Computed values

With r2SCAN, we obtain for PdSbAs (P2_13, No. 198) a quadrupole coupling size (As) of 24.6 MHz and a highest NQR line (As) of 12.3 MHz.